Calculated properties

Bi₄Hf₃Ni₃ in I4̄3d, No. 220; r²SCAN; V/N: 20 Å^3/atom
Bi₂LaZn in I4/mmm, No. 139; r²SCAN+rVV10; per-atom electron population of the occupied La(5d) states: 2.2; per-atom electron population of the occupied La(4f) states: 0.2; normalized first moment of the occupied La 4f projected density of states about E_F: -1.51 eV; per-atom electron population of the occupied Zn(3d) states: 10; normalized first moment of the occupied Zn 3d projected density of states about E_F: -8.14 eV; per-atom electron population of the occupied Bi(6s) states: 1.7
Co₂Ge₂LaMg in P4mm, No. 99; r²SCAN; V/N: 19 Å^3/atom
AuMnZn₂ in I4/mmm, No. 139; r²SCAN; manganese 3d density of states at the Fermi energy per eV per manganese atom: 0.40; gold 5d density of states at the Fermi energy per eV per gold atom: 0.071; zinc 3d density of states at the Fermi energy per eV per zinc atom: 0.005
PRhTi in Pnma, No. 62; r²SCAN; solar-weighted absorptance of an optically thick sample: 44 %; daylight transmittance of a 10 nm film: 18 %; hyperbolic window width: 0.00 eV; mean imaginary part of the interband dielectric function from 800 to 2500 nm: 35
AgCo₂Se₄ in Fd3̄m, No. 227; r²SCAN; electric field gradient (EFG) V_zz at silver nuclei: 0.00 ×10²¹ V/m²; electric field gradient (EFG) V_zz at cobalt nuclei: -0.52 ×10²¹ V/m²; η of the EFG at Co: 0.00; absolute value of eQV_zz/h at the cobalt nucleus: 5.27 MHz; highest nuclear quadrupole resonance frequency of cobalt: 1.13 MHz; electric field gradient (EFG) V_zz at selenium nuclei: 3.69 ×10²¹ V/m²
Br₆Cu₂Hf in R3̄, No. 148; r²SCAN+rVV10; formation energy relative to the convex hull: 33 meV atom⁻¹; cohesive energy: 3.65 eV per atom; ρ_calc: 5.51 g/cm³; formation energy with SOC: -0.992 eV per atom
As₂IrTh₂ in P6₃/mmc, No. 194; r²SCAN; V/N: 24 Å^3/atom
Cs2NbI4Cl2 in I4/mmm; r²SCAN+rVV10 shifted to the HSE06 gap; long-wavelength index of refraction: 2.02; ε_∞: 4.09; real part of the complex refractive index at 589 nm: 2.14; Δn(λ → ∞): 0.058; double refraction for 589 nm light: 0.084; direct-transition absorption onset at α = 1 × 10⁴ cm⁻¹: 2.78 eV
Ba₃Cu₂Sb₄ in C2/m, No. 12; r²SCAN+rVV10; plasma energy ħω_p: 2.21 eV; square root of the mean-square Fermi velocity: 3.78 ×10⁵ m/s; product of resistivity and mean free path: 42.0 ×10⁻¹⁶ Ω m²; ω_p,min: 1.09 eV; max. plasma freq.: 3.32 eV; figure of merit ρλ along the optimal transport axis: 19.8 ×10⁻¹⁶ Ω m²
Li₄O₆ScU in C2, No. 5; r²SCAN+U; average Bader charge of Li: 0.91 e; average Bader charge of Sc: 2.04 e; average Bader charge of U: 2.70 e; average Bader charge of O: -1.39 e
Na2AgCuF6 in P21/c; r²SCAN; V/N: 13 Å^3/atom
Co₄FeZn in Cmmm, No. 65; HSE; calculated band gap: 0.0 eV
MnNbTi in I4mm, No. 107; r²SCAN; real dielectric function ε_1(633 nm): 13; optical dielectric constant (imaginary part, 633 nm): 40
CuInSe₂TeZr in Cmcm, No. 63; r²SCAN+rVV10 (remark: elastically unstable); ρ_calc: 6.17 g/cm³
CoCuSc₄ in P4/mmm, No. 123; r²SCAN; NN Sc–Co separation: 2.72 angstrom; NN Sc–Cu separation: 2.77 angstrom
AgAlLa₄Zn₂ in R3̄m, No. 166; r²SCAN; NN La–Zn separation: 3.22 angstrom; NN La–Ag separation: 3.28 angstrom; NN La–Al separation: 3.28 angstrom
LiTlCo2F8 in Cmmm; r²SCAN+U; V/N: 12 Å^3/atom
Ga₃SeTe₄Y₈ in R3̄m, No. 166; r²SCAN+rVV10; V/N: 27 Å^3/atom
NiO₈Rb₆Si₂ in P1̄, No. 2; r²SCAN+U; formation enthalpy: -2.2 eV per atom
Mg₅Pd₂Sn₂ in Cmce, No. 64; r²SCAN; colour parameter L*: 87; CIELAB a*: 2; b* coordinate in CIELAB colour space: 1; CIELAB chroma C*: 2
ScTaFe2 in Fm-3m; r²SCAN; imaginary part of the dielectric constant due to interband transitions at 0.5 eV: 56; imaginary part of the dielectric constant due to interband transitions at 0.75 eV: 36; imaginary part of the dielectric constant due to interband transitions at 1 eV: 35; imaginary part of the dielectric constant due to interband transitions at 1.25 eV: 29; imaginary part of the dielectric constant due to interband transitions at 1.5 eV: 26; imaginary part of the dielectric constant due to interband transitions at 2 eV: 24
Na3Rh2VSe6 in C2/m; r²SCAN; m_h* (12° from a): 1.0 m₀; b-axis hole effective mass: 1.6 m₀; hole effective mass at 12 degrees from the direction perpendicular to the ab plane: 6.2 m₀
ClF₄Rb in I4/mcm, No. 140; r²SCAN; NN Cl–F separation: 1.82 angstrom; NN Rb–F separation: 2.87 angstrom
AsGd₃Se₂ in Immm, No. 71; r²SCAN; NN Gd–As separation: 2.87 angstrom; NN Gd–Se separation: 2.92 angstrom
Al₃Nb₁₂Zn in Pmmm, No. 47; r²SCAN; imaginary part of the dielectric constant due to interband transitions at 3 eV: 21; imaginary part of the dielectric constant due to interband transitions at 5 eV: 11
Ag₅AlCl₈ in I4̄m2, No. 119; r²SCAN + spin-orbit coupling; valence-band spin splitting Δ_v: 8 meV; conduction-electron spin splitting: 0.00 meV
Cu₄In₂La₃ in C2/m, No. 12; r²SCAN (remark: metallic, and in good metals electrons carry most of the heat); ratio of bulk to shear moduli (K/G): 3.09; longitudinal sound velocity: 3.60 km s⁻¹; shear-wave speed c_s: 1.71 km s⁻¹; average speed of sound: 1.93 km s⁻¹; Debye temperature: 202 K; minimum lattice thermal conductivity: 0.48 W/(m K)
LaSnTa in P4/nmm, No. 129; r²SCAN; magnitude of m_s(La) with SOC: 0.24 μ_B; net spin magnetisation including spin-orbit coupling: 0.62 μB per formula unit
Au₃PtSc₄ in Pmm2, No. 25; r²SCAN; average Bader volume of Sc: 11.1 Å3; average Bader volume of Pt: 28.1 Å3; average Bader volume of Au: 28.1 Å3
LaPd₆Sn in P4/mmm, No. 123; r²SCAN; g(E_F): 0.24 per eV per atom
GaO₇RbSe₂ in R3̄m, No. 166; r²SCAN; V/N: 16 Å^3/atom